First-principles data

| crystal | symmetry | theory | result |
|---|---|---|---|
| Sr2MoO5 | P1, No. 1 | r²SCAN+U | modulus of elasticity in shear 31 GPa; Young's modulus E 78 GPa |
| Sc3AsTe2 | R-3m | r²SCAN | mass density 5.42 g/cm^3; energy relative to competing phases 6 meV per atom; cohesive energy 4.72 eV atom⁻¹; electronic density of states at the Fermi level N(EF) 0.72 per eV per atom |